Calculations on BeZn3Te4 (P-43m, No. 215) with r2SCAN+D4 (remark: doubtful: it includes the strain energy of another functional's geometry) yield a ΔE_mix vs. F-43m ZnTe and F-43m BeTe of 12.22 meV/atom.